Simulation summary

1. Ba$_2$Pt$_{12}$Ga$_7$ in P-6: DFT (r2SCAN) number of 5p electrons per barium atom in filled states 5.9, occupied Ba 5p band center relative to the Fermi level -13.04 eV, number of 5d electrons per platinum atom in filled states 9.1, occupied Pt 5d band center relative to the Fermi level -3.35 eV, number of 4s electrons per gallium atom in filled states 1.2, occupied Ga 4s band center relative to the Fermi level -7.20 eV
2. ferruccite (NaBF4) in Cmcm: DFT (r2SCAN) number of 2p electrons per boron atom in filled states 0.8, occupied B 2p band center relative to the valence band maximum -4.13 eV, number of 2p electrons per fluorine atom in filled states 5.6, occupied F 2p band center relative to the valence band maximum -1.86 eV
3. C$_{24}$H$_{16}$FeN$_{10}$Se$_2$ in P-1: r2SCAN+rVV10 number of 1s electrons per hydrogen atom in filled states 0.6, occupied H 1s band center relative to the valence band maximum -7.11 eV, number of 4p electrons per selenium atom in filled states 4.3, occupied Se 4p band center relative to the valence band maximum -2.03 eV
4. ordered Ba$_{0.2}$Sr$_{0.8}$MoO$_3$ in P4/mmm: r2SCAN+U number of 5p electrons per barium atom in filled states 5.9, occupied Ba 5p band center relative to the Fermi level -12.68 eV, number of 4d electrons per molybdenum atom in filled states 3.9, occupied Mo 4d band center relative to the Fermi level -4.60 eV, number of 2p electrons per oxygen atom in filled states 5.1, occupied O 2p band center relative to the Fermi level -4.75 eV
5. Hf6Ni2N in C2/m: DFT (r2SCAN) number of 5d electrons per hafnium atom in filled states 3.0, occupied Hf 5d band center relative to the Fermi level -2.04 eV, number of 3d electrons per nickel atom in filled states 8.8, occupied Ni 3d band center relative to the Fermi level -2.58 eV, number of 2p electrons per nitrogen atom in filled states 4.1, occupied N 2p band center relative to the Fermi level -5.22 eV
6. Tl3Fe2PaO6 in P-3m1: r2SCAN+U number of 6s electrons per thallium atom in filled states 1.8, occupied Tl 6s band center relative to the valence band maximum -4.21 eV, number of 6p electrons per thallium atom in filled states 0.7, occupied Tl 6p band center relative to the valence band maximum -2.61 eV, number of 3d electrons per iron atom in filled states 6.0, occupied Fe 3d band center relative to the valence band maximum -3.53 eV
7. Lu$_3$Ga$_5$O$_{12}$ garnet: DFT (r2SCAN) number of 5d electrons per lutetium atom in filled states 1.1, occupied Lu 5d band center relative to the valence band maximum -2.62 eV, number of 4f electrons per lutetium atom in filled states 14, occupied Lu 4f band center relative to the valence band maximum -1.69 eV, number of 4s electrons per gallium atom in filled states 0.5, occupied Ga 4s band center relative to the valence band maximum -5.26 eV
8. Ir$_2$SnSb in Pmc2$_1$: DFT (r2SCAN) number of 5d electrons per iridium atom in filled states 8.2, occupied Ir 5d band center relative to the Fermi level -2.84 eV, number of 5s electrons per tin atom in filled states 1.4, occupied Sn 5s band center relative to the Fermi level -8.07 eV, number of 5p electrons per tin atom in filled states 2.6, occupied Sn 5p band center relative to the Fermi level -3.98 eV
9. BaAg$_2$SiSe$_2$S$_2$ in C2: r2SCAN+rVV10 number of 4d electrons per silver atom in filled states 9.9, occupied Ag 4d band center relative to the valence band maximum -4.03 eV, number of 5p electrons per barium atom in filled states 6.0, occupied Ba 5p band center relative to the valence band maximum -13.44 eV, number of 3p electrons per silicon atom in filled states 2.2, number of 4p electrons per selenium atom in filled states 4.9
10. AlB2-type LuB$_2$ in P6/mmm: DFT (r2SCAN) number of 5d electrons per lutetium atom in filled states 2.1, occupied Lu 5d band center relative to the Fermi level -3.42 eV, number of 4f electrons per lutetium atom in filled states 14, occupied Lu 4f band center relative to the Fermi level -3.75 eV, number of 2p electrons per boron atom in filled states 2.4, occupied B 2p band center relative to the Fermi level -3.41 eV
11. Ca$_2$Au$_3$Zn$_4$Ge in P-4m2: DFT (r2SCAN) number of 5d electrons per gold atom in filled states 9.8, occupied Au 5d band center relative to the Fermi level -5.02 eV, number of 3d electrons per zinc atom in filled states 10, occupied Zn 3d band center relative to the Fermi level -7.60 eV, number of 4s electrons per germanium atom in filled states 1.8, occupied Ge 4s band center relative to the Fermi level -8.46 eV
12. ordered Ti$_3$In$_{0.25}$Ga$_{0.75}$ in Pmmm: DFT (r2SCAN) number of 4s electrons per gallium atom in filled states 1.2, occupied Ga 4s band center relative to the Fermi level -6.97 eV, number of 4p electrons per gallium atom in filled states 2.8, occupied Ga 4p band center relative to the Fermi level -2.50 eV
13. CaYIr$_4$Ge$_4$ in P4/mmm: DFT (r2SCAN) number of 4p electrons per germanium atom in filled states 3.0, occupied Ge 4p band center relative to the Fermi level -4.44 eV
14. Sc2Ni3Al in P63/mmc: DFT (r2SCAN) number of 3d electrons per scandium atom in filled states 1.9, occupied Sc 3d band center relative to the Fermi level -2.16 eV, number of 3d electrons per nickel atom in filled states 8.8, occupied Ni 3d band center relative to the Fermi level -2.18 eV, number of 3p electrons per aluminum atom in filled states 2.7, occupied Al 3p band center relative to the Fermi level -3.12 eV
15. LiYbAlCl$_6$ in P-31c: DFT (r2SCAN) number of 5d electrons per ytterbium atom in filled states 0.8, occupied Yb 5d band center relative to the valence band maximum -6.26 eV, number of 4f electrons per ytterbium atom in filled states 14, occupied Yb 4f band center relative to the valence band maximum -0.03 eV, number of 3p electrons per aluminum atom in filled states 0.8, occupied Al 3p band center relative to the valence band maximum -7.48 eV
16. SrIrAl in P4/nmm: DFT (r2SCAN) number of 5d electrons per iridium atom in filled states 8.5, occupied Ir 5d band center relative to the Fermi level -2.41 eV, number of 3p electrons per aluminum atom in filled states 2.1, occupied Al 3p band center relative to the Fermi level -3.75 eV
17. Sr$_2$Ti$_6$O$_{13}$ in C2/m: r2SCAN+U number of 3d electrons per titanium atom in filled states 2.0, occupied Ti 3d band center relative to the valence band maximum -5.27 eV, number of 2p electrons per oxygen atom in filled states 5.0, occupied O 2p band center relative to the valence band maximum -5.03 eV
18. NiMn$_2$Te$_4$ in Fd-3m: DFT (r2SCAN) number of 5p electrons per tellurium atom in filled states 4.5, occupied Te 5p band center relative to the Fermi level -3.14 eV
19. BaAg$_4$In$_2$ in I4/mcm: DFT (r2SCAN) number of 5p electrons per barium atom in filled states 6.0, occupied Ba 5p band center relative to the Fermi level -14.13 eV, number of 4d electrons per silver atom in filled states 9.8, occupied Ag 4d band center relative to the Fermi level -5.00 eV, number of 5s electrons per indium atom in filled states 1.5, occupied In 5s band center relative to the Fermi level -5.63 eV
20. NbRhB$_3$ in Cmcm: DFT (r2SCAN) number of 4d electrons per niobium atom in filled states 4.1, occupied Nb 4d band center relative to the Fermi level -4.48 eV, number of 4d electrons per rhodium atom in filled states 8.1, occupied Rh 4d band center relative to the Fermi level -3.79 eV, number of 2p electrons per boron atom in filled states 2.5, occupied B 2p band center relative to the Fermi level -5.97 eV
21. Li$_4$BaAg$_2$ in P4$_2$/mnm: DFT (r2SCAN) number of 5p electrons per barium atom in filled states 6.0, occupied Ba 5p band center relative to the Fermi level -14.17 eV, number of 4d electrons per silver atom in filled states 9.9, occupied Ag 4d band center relative to the Fermi level -4.91 eV
22. TiRuB in Pbam: DFT (r2SCAN) number of 3d electrons per titanium atom in filled states 2.8, occupied Ti 3d band center relative to the Fermi level -2.39 eV, number of 4d electrons per ruthenium atom in filled states 7.2, occupied Ru 4d band center relative to the Fermi level -2.89 eV, number of 2p electrons per boron atom in filled states 2.6, occupied B 2p band center relative to the Fermi level -3.85 eV
23. monoclinic Rb2Li2CeSe4 in C2/m: r2SCAN+rVV10 number of 4p electrons per rubidium atom in filled states 6.0, occupied Rb 4p band center relative to the valence band maximum -10.28 eV, number of 5d electrons per cerium atom in filled states 2.2, number of 4f electrons per cerium atom in filled states 1.0, occupied Ce 4f band center relative to the valence band maximum -0.55 eV, number of 4p electrons per selenium atom in filled states 4.9
24. La8Co2C in C2/m: DFT (r2SCAN) number of 2p electrons per carbon atom in filled states 3.1, occupied C 2p band center relative to the Fermi level -1.91 eV
25. NpBrClF in R3m: r2SCAN+rVV10 number of 3p electrons per chlorine atom in filled states 5.4, occupied Cl 3p band center relative to the valence band maximum -3.93 eV, number of 2p electrons per fluorine atom in filled states 5.4, occupied F 2p band center relative to the valence band maximum -6.63 eV
26. C8H22Br2Si3 in C2/c: r2SCAN+rVV10 number of 3p electrons per silicon atom in filled states 2.2, number of 2p electrons per carbon atom in filled states 3.6, occupied C 2p band center relative to the valence band maximum -3.94 eV, number of 1s electrons per hydrogen atom in filled states 0.7, occupied H 1s band center relative to the valence band maximum -5.63 eV, number of 4p electrons per bromine atom in filled states 5.2
27. Mg$_4$Pd$_2$In$_5$ in P2/m: DFT (r2SCAN) number of 4d electrons per palladium atom in filled states 9.6, occupied Pd 4d band center relative to the Fermi level -3.26 eV, number of 5s electrons per indium atom in filled states 1.3, occupied In 5s band center relative to the Fermi level -5.30 eV, number of 5p electrons per indium atom in filled states 2.4, occupied In 5p band center relative to the Fermi level -3.04 eV
28. PbCu2F6 in C2/m: r2SCAN+U number of 6s electrons per lead atom in filled states 1.9, occupied Pb 6s band center relative to the valence band maximum -4.54 eV, number of 6p electrons per lead atom in filled states 0.6, occupied Pb 6p band center relative to the valence band maximum -3.68 eV, number of 3d electrons per copper atom in filled states 9.1, occupied Cu 3d band center relative to the valence band maximum -3.04 eV
29. Ce$_5$YN$_6$ in C2/m: DFT (r2SCAN) number of 5d electrons per cerium atom in filled states 1.6, occupied Ce 5d band center relative to the Fermi level -2.85 eV, number of 4f electrons per cerium atom in filled states 1.0, occupied Ce 4f band center relative to the Fermi level -1.00 eV, number of 4d electrons per yttrium atom in filled states 1.4, occupied Y 4d band center relative to the Fermi level -2.71 eV
30. Ba2UO5 in C2/c: DFT (r2SCAN) number of 2p electrons per oxygen atom in filled states 4.8, occupied O 2p band center relative to the valence band maximum -1.71 eV
31. LaAuIn6 in P4/mmm: DFT (r2SCAN) number of 5s electrons per indium atom in filled states 1.1, occupied In 5s band center relative to the Fermi level -6.11 eV, number of 5p electrons per indium atom in filled states 2.1, occupied In 5p band center relative to the Fermi level -3.47 eV
32. YSc$_2$Au$_4$Si$_4$ in Immm: DFT (r2SCAN) number of 3p electrons per silicon atom in filled states 3.3, occupied Si 3p band center relative to the Fermi level -3.95 eV